Hg₃Zn₄Te₇ [No. 160], -1.5% biaxial strain in the (0001) plane | Stillinger-Weber (force field) | volume 30.0 Å³/atom
TiFeB₂ [No. 14] | PET-OMat-S (machine-learned potential) | volume 9.2 Å³/atom
MnGa₂SbO₈ [No. 65], at 10 GPa | HSEsol | largest spin moment on one atom 2.554 μB
NaTiS2 [P-3m1], at 10 GPa | revTPSS | density of states within about 0.2 eV of the Fermi level 0.469 states/eV per atom | mean Fermi velocity 3.951 10⁵ m/s